Task: estimate the DFT (LDA) result for a parallel CdCl2-on-SnSe2 bilayer undergoing a sliding-induced stacking transition from AbC AbC to AbC BcA (site order bottom to top, uppercase = anion, coherently strained layers) (remark: not checked against measurements).
Answer: peak interlayer shear stress (out of AbC AbC stacking) 265 MPa

Q: What does r²SCAN+rVV10 give for a bilayer of GaSe-type GaInTe2 (Te-Ga-In-Te from the bottom) sliding from AbbA BccB to AbbA CaaC stacking (sites lettered from the bottom, anions in capitals) (remark: not checked against measurements; the shear stress is rough)?
A: The peak interlayer shear stress (out of AbbA BccB stacking) is 290 MPa.